Q: What does ωB97X-D3(BJ) give for gaseous Ni(OH)(dmap)⁻ (doublet, anion of: (1-dimethylamino-2-propoxo)(hydroxo)nickel)?
A: The minimum Ni–O distance between central atom and ligand is 1.890 Å, the maximum centre-to-ligand Ni–O distance is 1.952 Å, the nickel–nitrogen distance is 2.166 Å, the minimum bond angle θ(N–Ni–O) is 84 deg, the maximum bond angle θ(N-Ni-O) is 108 deg and the angle between two Ni–O bonds is 167 deg.